[CHGNet 0.3.0 (machine-learned potential)] Fe5NiO8 (R-3m), +0.75% biaxial strain in the (10-10) plane (remark: not the ground state): volume per atom = 11 Å³/atom